Simulation summary

Crystal  Space group  System  Method  Remark  Result
LaPd2Ga3(10-10) surface  P6/mmm, no. 191  -  RPBE  -  energy of carbon adsorption with the revised Perdew–Burke–Ernzerhof (RPBE) functional 2.675 eV; CH3 adsorption energy using the revised PBE functional of Hammer, Hansen and Nørskov 0.70 eV; RPBE-calculated ΔE_ads(C) − ΔE_ads(CH3) 1.98 eV
Hf4Ir2In5(010) surface  Pbam, no. 55  slab: large  RPBE  -  energy of carbon adsorption with the revised Perdew–Burke–Ernzerhof (RPBE) functional 2.683 eV; CH3 adsorption energy using the revised PBE functional of Hammer, Hansen and Nørskov 0.46 eV; RPBE-calculated ΔE_ads(C) − ΔE_ads(CH3) 2.22 eV
Dy2Pt3Si5(101) surface  Ibam, no. 72  -  RPBE  -  energy of carbon adsorption with the revised Perdew–Burke–Ernzerhof (RPBE) functional 2.26 eV
C38-type manganese aluminum germanide(001) surface  -  -  RPBE  -  energy of carbon adsorption with the revised Perdew–Burke–Ernzerhof (RPBE) functional 3.11 eV
PrAuAl2(0001) surface  R-3m, no. 166  -  RPBE  -  energy of carbon adsorption with the revised Perdew–Burke–Ernzerhof (RPBE) functional 2.17 eV
ordered Hf0.75Ti0.25C(100) surface  Pm-3m, no. 221  -  RPBE  -  energy of carbon adsorption with the revised Perdew–Burke–Ernzerhof (RPBE) functional 2.08 eV
AcMg6Zn4  P-6m2, no. 187  -  RPBE  -  energy of carbon adsorption with the revised Perdew–Burke–Ernzerhof (RPBE) functional 2.38 eV
GdMg(101) surface  P4/mmm, no. 123  -  RPBE  -  energy of carbon adsorption with the revised Perdew–Burke–Ernzerhof (RPBE) functional 1.23 eV
Li3BaGe2(100) surface  C2/m, no. 12  -  RPBE  relaxed again to an a axis 7% longer than its try's  energy of carbon adsorption with the revised Perdew–Burke–Ernzerhof (RPBE) functional 3.72 eV
NaGaTe2  I4/mcm  (100) surface  RPBE  relaxed again to a volume 11% larger than its try's  energy of carbon adsorption with the revised Perdew–Burke–Ernzerhof (RPBE) functional 4.43 eV
ordered CdTe0.5Se0.5(112) surface  P-4m2, no. 115  -  RPBE  relaxed again to a volume 9% larger than its try's  energy of carbon adsorption with the revised Perdew–Burke–Ernzerhof (RPBE) functional 5.46 eV
Nb5N6(10-12) surface  P63/mcm, no. 193  -  RPBE  -  energy of carbon adsorption with the revised Perdew–Burke–Ernzerhof (RPBE) functional 2.39 eV
K6PtSb2(0001) surface  R-3m, no. 166  -  RPBE  relaxed again to a volume 13% larger than its try's  energy of carbon adsorption with the revised Perdew–Burke–Ernzerhof (RPBE) functional 4.92 eV
RhSb2  P21/c  (100) surface, slab: large  RPBE  -  energy of carbon adsorption with the revised Perdew–Burke–Ernzerhof (RPBE) functional 4.16 eV; energy of oxygen adsorption with the revised Perdew–Burke–Ernzerhof (RPBE) functional 1.14 eV; DFT-RPBE ΔΔE_ads(C − O) 3.02 eV
FeCo4Ga  P3m1  (10-12) surface, slab: large  RPBE  -  energy of carbon adsorption with the revised Perdew–Burke–Ernzerhof (RPBE) functional 1.64 eV; energy of oxygen adsorption with the revised Perdew–Burke–Ernzerhof (RPBE) functional -0.17 eV; DFT-RPBE ΔΔE_ads(C − O) 1.809 eV
K2GeSe3(101) surface  P-1, no. 2  -  RPBE  relaxed again to a c axis 8% longer than its try's  energy of carbon adsorption with the revised Perdew–Burke–Ernzerhof (RPBE) functional 4.46 eV
Sr2PtZn3(20-1) surface  Cm, no. 8  -  RPBE  -  energy of carbon adsorption with the revised Perdew–Burke–Ernzerhof (RPBE) functional 3.32 eV
Fe6Ga2B(111) surface  Fm-3m, no. 225  slab: large  RPBE  -  energy of carbon adsorption with the revised Perdew–Burke–Ernzerhof (RPBE) functional 2.29 eV; energy of oxygen adsorption with the revised Perdew–Burke–Ernzerhof (RPBE) functional -0.55 eV; DFT-RPBE ΔΔE_ads(C − O) 2.84 eV
chalcopyrite BeSnAs2  I-42d  (110) surface  RPBE  -  energy of carbon adsorption with the revised Perdew–Burke–Ernzerhof (RPBE) functional 3.46 eV
VFe14Ge(100) surface  Pm-3m, no. 221  slab: large  RPBE  -  energy of carbon adsorption with the revised Perdew–Burke–Ernzerhof (RPBE) functional 0.87 eV; energy of oxygen adsorption with the revised Perdew–Burke–Ernzerhof (RPBE) functional -1.14 eV; DFT-RPBE ΔΔE_ads(C − O) 2.01 eV
ScRhGe  Pnma  (101) surface  RPBE  -  energy of carbon adsorption with the revised Perdew–Burke–Ernzerhof (RPBE) functional 2.40 eV
Mn3C2(01-12) surface  R-3c, no. 167  -  RPBE  -  energy of carbon adsorption with the revised Perdew–Burke–Ernzerhof (RPBE) functional 2.25 eV
chalcopyrite AGSe(110) surface  -  -  RPBE  relaxed again to a volume 10% larger than its try's  energy of carbon adsorption with the revised Perdew–Burke–Ernzerhof (RPBE) functional 4.78 eV
α-PdBi2(001) surface  C2/m, no. 12  -  RPBE  -  energy of carbon adsorption with the revised Perdew–Burke–Ernzerhof (RPBE) functional 4.52 eV